The etch step (*N)SiF3 + H2S(g) → *NH + SiF3(SH)(g) (H2S breaking the last Si-N back bond; once the site has reacted with 2 HF; the site also has a dative bond) on β-Si3N4(0001) with a mixed termination of 6.0 NH2 nm⁻² and 6.0 NH nm⁻² (1.50 nm² surface cell) was studied in HSE06-D3(BJ)//r2SCAN+rVV10 with a ωB97M-V cluster correction (remark: not checked against measurements; other bonds change too; the reference surface relaxed to a lower form), where its E_rxn (non-interacting products minus non-interacting reactants) equals 0.43 eV, its relative energy of the adsorbed product state (separated reactants = 0) equals -0.41 eV and its desorption energy E_des of the volatile product equals 0.85 eV.

Within ωB97M-V/SMD//B3LYP-D4, the aqueous cleavage of the Ge-H bond of GeH3-H by NH2O⁻ (3 further explicit waters, etchant at 1 mol/L, direct path with no adduct) (remark: this method missed its lab check; a lower path may exist; ωB97M-V's barriers for Ge and SiGe are far above those from measured etch rates) is found to have a gas-phase electronic contribution to the activation free energy at 25 °C of 111.3 kJ mol⁻¹, a continuum solvation contribution to ΔG‡ at 25 °C of -23.2 kJ mol⁻¹, a ZPE part of the Gibbs barrier (25 °C) of -8.9 kJ mol⁻¹, a thermal enthalpy part of the Gibbs energy barrier at 25 °C of 1.9 kJ mol⁻¹ and a −TΔ‡S (25 °C) of 35.9 kJ mol⁻¹.

a free-standing ZrO2 slab (parent phase: antipolar orthorhombic Pbca, orientation: (001), cation layers: 6) (indexed to 10.1 Å × 5.3 Å × 5.1 Å, uncovered surfaces, 1 Ge for Zr per 53 Å² of cell area, dopants in the outermost cation layer) was studied in one-shot HSE06 on r2SCAN+rVV10 orbitals and geometries (remark: the same calculation in r2SCAN+rVV10 missed its lab check), where its segregation energy of germanium relative to the middle of the film, negative if favourable equals -1.459 eV per Ge.

One impact of a neutral 50 eV Ar atom on α-cristobalite SiO2(101) with 4.9 single silanols per nm² (incident along the normal, on a line that passes 0.60 Å from H 0.1 Å above the top and 1.31 Å from O 0.3 Å below the top, slab at 0 K, at the moment of the greatest force on the projectile) was studied in r2SCAN molecular dynamics (remark: the total energy wasn't well conserved; one trajectory, not a mean), where its E_kin of the projectile equals 5.38 eV.

Within binary-encounter-Bethe (BEB) theory on G0W0 levels//ωB97X-D3(BJ), gaseous Mg(SiMe3)2 (name: bis(trimethylsilyl)magnesium) (remark: not checked against measurements) is found to have an electron energy E_max at peak ionization cross section of 62 eV.

Fe on Si's site at the C core of the basal 90° Shockley partial in SiC (P63mc) (4H polytype, Burgers vector 1/3⟨1-100⟩, line along ⟨11-20⟩, glide plane (0001), core structure: glide set, with the double-period reconstruction, one defect per 12.3 Å of line) was studied in HSE06 on r2SCAN geometries (remark: not checked against measurements), where its lowest-formation-energy charge state in the dislocation core, EF at midgap equals 0.00 e, its ground-state charge of the defect in bulk material away from the dislocation, EF at the middle of the band gap equals -1 e, its ε(0/-1) − E_VBM,bulk at the core equals 1.62 eV, its ε(-1/-2) − E_VBM,bulk at the core equals 2.62 eV, its charge transition level ε(+2/+1) in the bulk, relative to the VBM equals 0.07 eV and its charge transition level ε(+1/0) in the bulk, relative to the VBM equals 0.41 eV.

Within r2SCAN+rVV10, the ligand transfer F* + AlCl(CH3)2 → Cl* + AlF(CH3)2, which hands Cl to a top Al atom (originally bonded to 6 F; already with 1 Cl in place of as many F) on α-AlF3(01-12) at its sixfold site (1.92 nm² cell) (remark: not checked against measurements; the ligand ends on another atom) is found to have an energy of the separated products relative to the separated reactants of 0.13 eV.

the reaction Rh(EtCp)(chd)* → Rh(chd)* + (EtCp)* on Rh(111) precovered with 7.6 O per nm² (1.57 nm² cell, chd: 1,3-cyclohexadiene) was studied in rev-vdW-DF2 (remark: this method missed its lab check on clean surfaces' barriers; the layer has a lower arrangement that the search missed; counts from the reactant's rearranged layer; the top may be too high, as its layer is in a higher form than the reactant's; the search may have missed a lower arrangement of the layer; any barrier to entering the layer is left out; DFT didn't follow the whole path), where its transition-state energy referenced to the vapor-phase reactant equals 0.03 eV.

Mg_3/(2×2)-O/Ru(0001) (θ_O = 0.25 ML, O at hcp sites) (lowest-energy structure found, unreacted with the surface) was studied in DFT-PBEsol (remark: the same calculation in r2SCAN+rVV10 missed its lab check; rests on an intact structure that is metastable against reacting with the surface), where its per-atom dissociation energy of the supported cluster into isolated adatoms equals -0.04 eV, its single-atom removal energy, referenced to an isolated adatom on the surface equals -0.16 eV, its per-atom energy with the bulk metal as zero equals -0.61 eV and its mean adsorption energy per atom relative to free atoms (positive = exothermic) equals 2.32 eV.

An O atom (bonded to 3 In; to 4 In without the defect; 3.02 Å from the defect) at an O vacancy holding one H (charge -1; as H on metal; the missing O was bonded to 3 In; nearest metals In at 2.0 Å, In at 2.1 Å, In at 2.3 Å, In at 3.1 Å and In at 3.3 Å) in amorphous In-Ga-Zn-O (In:Ga:Zn = 4:1:1) was studied in DFT (r2SCAN) (remark: such values missed their lab check; a learned potential made the glass; metals trap two of the electrons, and in HSE06 such forms are almost never as stable as charge +1; includes a lasting rearrangement of the glass), where its ¹⁷O QCC (C_Q) equals 4.69 MHz and its quadrupolar asymmetry parameter ηQ equals 0.53.

Ru interstitial in a-TiSi2O6 (ground-state site in each structural model, averaged over models) was studied in r2SCAN+rVV10 on r2SCAN geometries (remark: not checked against measurements; a learned potential made the glass), where its transition level ε(3+/2+) measured from the VBM equals 0.82 eV and its transition level ε(0/−) measured from the VBM equals 3.73 eV.

Ru in an interstitial position (Ru(i)) in wurtzite AlN (P6_3mc, hexagonal) (in the q = +2 charge state) was studied in PBEsol (partly with r2SCAN force constants) + T-matrix (remark: not checked against measurements; the defect's scattering is probably a little low; a charged defect's resonance can depend on the cell's size), where its lowest resonant phonon-scattering frequency, sharp or broad, from the scattering phase shifts equals 5.9 THz.

non-polar orthorhombic Hf0.75Zr0.25O2 (space group Pbcn) doped with 3.12 cat.% Si (zero stress, one Hf23Zr8SiO64 special quasirandom structure (SQS)) was studied in HSE06 on r2SCAN+rVV10 geometries (remark: not checked against measurements), where its highest occupied electronic level measured from that of the polar Pca2_1 structure, with energies lined up at the anions equals -0.27 eV and its ΔEC relative to the polar Pca21 phase (aligned at the anions) equals -0.02 eV.

H interstitial close to the Si(001)/Si2N2O interface (bonded to 2 Si (charge +1) or 1 Si (charge -1), 8.4 Å into Si from interface 1) was studied in HISS (remark: one site in one model; a metastable level in HSE06; the same calculation in HSE06 missed its lab check), where its +1/0 trap level above the silicon valence band edge equals 1.24 eV and its 0/-1 trap level above the silicon valence band edge equals 0.99 eV.

Within RPBE//rev-vdW-DF2, the reaction Al(N(CH3)2)2* → Al(N(CH3)2)* + N(CH3)2* on Al-terminated D023-ZrAl3(110) is found to have a forward activation barrier from the adsorbed reactant of 0.84 eV.

B trapped at a vacancy in Zr (P63/mmc) (vacancies in equilibrium, under 1 bar each of B2H6 and H2, if no compound forms) was studied in r2SCAN+rVV10 on rescaled r2SCAN geometries (remark: not checked against measurements; a site further from the vacancy may bind it more), where its base-10 logarithm of the solid solubility of boron at 100 °C in atoms per matrix atom equals -16.3 and its base-10 logarithm of the solid solubility of boron at 400 °C in atoms per matrix atom equals -6.3.